When Bi2VAsO8 [I-4] is calculated with r2SCAN meta-GGA, the E_f is -1.81 eV atom⁻¹.
We ran r2SCAN meta-GGA on PdNi6Au2In3 [P3m1] (remark: doubtful: it includes the strain energy of another functional's geometry) and found that its E_f is 0.03 eV atom⁻¹.
We ran r2SCAN+rVV10 on the titanium rhenium telluride TiReTe₄ [Pmmn] and found that its E_f is -0.36 eV atom⁻¹.
When Zr₃PtNiZnAl₃ [P6̄] is calculated with mBEEF, the E_f is -0.83 eV atom⁻¹.
We ran TPSS on WPt₃ intermetallic [Pm3̄n] (remark: doubtful: it includes the strain energy of another functional's geometry) and found that its E_f is -0.10 eV atom⁻¹.
When Ta₈Ni₃Pt intermetallic [Ibam] is calculated with PET-OMat-S (machine-learned potential), the E_f is -0.29 eV atom⁻¹.
When the barium strontium bismuth oxide BaSrBi₄O₈ [Cm] is calculated with r2SCAN meta-GGA (remark: doubtful: it includes the strain energy of another functional's geometry), the E_f is -1.87 eV atom⁻¹.
We ran PET-OMAD-S (machine-learned potential) on the beryllium copper titanium selenide BeCu₂TiSe₄ [I4̄2m] and found that its E_f is -0.57 eV atom⁻¹.
We ran OFR2 on the magnesium tin mercury telluride MgSn₂HgTe₄ [P2/m] (remark: doubtful: it includes the strain energy of another functional's geometry) and found that its E_f is -0.35 eV atom⁻¹.
When LaH₂Br [R3̄m] is calculated with r2SCAN+rVV10, the E_f is -1.37 eV atom⁻¹.
We ran OFR2 on the niobium platinum oxide Nb₃PtO₈ [Cm] (remark: doubtful: it includes the strain energy of another functional's geometry) and found that its E_f is -2.19 eV atom⁻¹.
When SrMoO₄ (strontium molybdate) [I4₁/amd] is calculated with r2SCAN+rVV10, the E_f is -2.79 eV atom⁻¹. Experimentally, SrMoO4 (I41/a) has a formation enthalpy of -370 kcal/mol (298 K).
When Ba2NiF6 [I4/mmm] is calculated with mBEEF (remark: doubtful: it includes the strain energy of another functional's geometry), the E_f is -3.55 eV atom⁻¹.
We ran HSE06 hybrid DFT on the iron tin silicide Fe₅Sn₂Si [Cmmm] (remark: not the ground state; doubtful: it includes the strain energy of another functional's geometry) and found that its E_f is 0.47 eV atom⁻¹.
When pyrochlore scandium disilicate is calculated with DFT (PBEsol), the E_f is -3.26 eV atom⁻¹.
When Zr₂VAg intermetallic [P4/mmm] is calculated with LAK (remark: doubtful: it includes the strain energy of another functional's geometry), the E_f is 0.13 eV atom⁻¹.
We ran r2SCAN meta-GGA on Au₅Al intermetallic [Pmmn] and found that its E_f is -0.17 eV atom⁻¹.
We ran GAM on the scandium tin telluride Sc₄SnTe₃ [Pm3̄m] and found that its E_f is -0.44 eV atom⁻¹.
When NbV₅ intermetallic [P3̄m1] is calculated with PET-OMat-S (machine-learned potential), the E_f is 0.04 eV atom⁻¹.
When Na6H4ClF [C2/m] is calculated with PET-MAD-S 1.6 (machine-learned potential), the E_f is -0.99 eV atom⁻¹.
When NbCo2Ir [Fm-3m] is calculated with PET-OMat-S (machine-learned potential), the E_f is -0.02 eV atom⁻¹.
We ran SevenNet-0 (machine-learned potential) on the barium gallium tin phosphide Ba₂GaSnP [P2₁/m] and found that its E_f is -0.85 eV atom⁻¹.
When Ir₅Ru₇ intermetallic [P3m1] is calculated with AM05 (remark: doubtful: it includes the strain energy of another functional's geometry), the E_f is -0.03 eV atom⁻¹.
When the tantalum niobium tin selenide Ta₂NbSnSe₈ [Pmm2] is calculated with PET-OMat-S (machine-learned potential) (remark: doubtful: it includes the strain energy of another functional's geometry), the E_f is -0.59 eV atom⁻¹.
When MnGa₂Al₆ intermetallic [P6̄2m] (P6̄2m atomic arrangement with 67% mixed pairs) is calculated with SCAN (remark: not the ground state; doubtful: it includes the strain energy of another functional's geometry), the E_f is 0.02 eV atom⁻¹.
We ran r2SCAN-L on NiMnSb₂O₈ [Cmmm] (remark: doubtful: it includes the strain energy of another functional's geometry) and found that its E_f is -1.54 eV atom⁻¹.
When the gallium bismuth oxide Ga₂BiO₅ [C2/c] is calculated with DFT (PBEsol), the E_f is -1.52 eV atom⁻¹.
We ran DFT-LDA on the titanium tin oxide TiSnO₄ [I4̄m2] (remark: doubtful: it includes the strain energy of another functional's geometry) and found that its E_f is -2.59 eV atom⁻¹.
When the chromium silicide Cr₅Si [Cmmm] is calculated with SCAN (remark: doubtful: it includes the strain energy of another functional's geometry), the E_f is -0.18 eV atom⁻¹.
When Co₃RhNi₂ intermetallic [P3m1] is calculated with MACE-MPA-0 (machine-learned potential), the E_f is 0.06 eV atom⁻¹.
We ran HSE06 hybrid DFT on MgLuCu₂ intermetallic [Amm2] and found that its E_f is -0.16 eV atom⁻¹.
We ran HSE06 hybrid DFT on the titanium silicide Ti₂Si [I4/mcm] and found that its E_f is -0.75 eV atom⁻¹.